Computed values

According to transition-state theory on ωB97M-V//r2SCAN+rVV10, the reaction [C2H3O2]* + Ru(cymene)(chd) → [C2H3O2]Ru(cymene)* + chd (Ru(cymene)(chd) = (1,3-cyclohexadiene)(p-cymene)ruthenium) at a full inhibitor layer of acetic acid (bound by AcOH + NH2* → C2H3O2* + NH3; 4.3 per nm²), less one molecule per cell, on amorphous Si₃N₄, surface groups: 4.3 NH₂/nm² + 4.3 NH/nm² (1.16 nm² slab cell, gas phase at 10 Pa) (remark: not checked against measurements; from a constrained structure, not a true saddle; its edge-sharing tetrahedra may be unusually reactive; one patch of a glass that a learned potential made; the slab has a lower form; the true top may be higher; with estimated vibrations) has a log10 of the site-normalised net rate (s⁻¹) at 150 °C, parallel reactions not considered of -27.8, a log10 of the site-normalised net rate (s⁻¹) at 250 °C, parallel reactions not considered of -22.7 and a log10 of the site-normalised net rate (s⁻¹) at 350 °C, parallel reactions not considered of -19.1.
At the transition-state theory on optB88-vdW//r2SCAN+rVV10 level, the reaction HfCl4 → HfCl3* + Cl* at a full inhibitor layer of acetylacetone (enol) (bound by Hacac → C5H7O2* + ½ H2; 2.7 per nm²) on bare Cu(111) (1.48 nm² cell, gas at 10 Pa) (remark: not checked against measurements; the inhibitors move aside, over an unknown barrier; with estimated vibrations) shows a log10 of the site-normalised net rate (s⁻¹) at 150 °C, parallel reactions not considered of 4.2, a log10 of the site-normalised net rate (s⁻¹) at 250 °C, parallel reactions not considered of 4.1 and a log10 of the site-normalised net rate (s⁻¹) at 350 °C, parallel reactions not considered of 4.0.
At the transition-state theory on rev-vdW-DF2//r2SCAN+rVV10 level, the reaction HfCl4 → HfCl3* + Cl* at a full inhibitor layer of butylphosphonic acid (bound by BuPO3H2 → PC4H10O3* + ½ H2; 5.4 per nm²) on bare W(110) slab (1.48 nm² slab cell, gas phase at 10 Pa) (remark: not checked against measurements; from a constrained structure, not a true saddle; includes a rearrangement of the surface; the inhibitors move aside, over an unknown barrier; the product can fall back, so it assumes a further step that takes 1 s; the top may be a constrained point on the way into the layer; with estimated vibrations) shows a log10 of the site-normalised net rate (s⁻¹) at 150 °C, parallel reactions not considered of -20.3, a log10 of the site-normalised net rate (s⁻¹) at 250 °C, parallel reactions not considered of -16.6 and a log10 of the site-normalised net rate (s⁻¹) at 350 °C, parallel reactions not considered of -14.2.
At the transition-state theory on r2SCAN+rVV10 level, the reaction Ru(acac)2(CO)2 → Ru(acac)2(CO)* + CO (Ru(acac)2(CO)2 = bis(acetylacetonato)dicarbonylruthenium) at a full inhibitor layer of (dimethylamino)trimethylsilane (bound by SiMe3(NMe2) + H* → SiC3H9* + C2H7N; 2.8 per nm²), less one molecule per cell, on amorphous SiO₂ surface with an OH density of 4.1 nm⁻² (1.45 nm² slab cell, gas phase at 10 Pa) (remark: not checked against measurements; an unconfirmed saddle; crowded by its periodic images; one patch of a glass that a learned potential made; the slab has a lower form; with estimated vibrations) shows a log10 of the site-normalised net rate (s⁻¹) at 150 °C, parallel reactions not considered of -20.4, a log10 of the site-normalised net rate (s⁻¹) at 250 °C, parallel reactions not considered of -17.3 and a log10 of the site-normalised net rate (s⁻¹) at 350 °C, parallel reactions not considered of -15.1.